Simulation summary

1. Cu2ScTe3 (space group P21/m): r2SCAN+rVV10 states at Fermi level with spin-orbit coupling 0.33 per eV per atom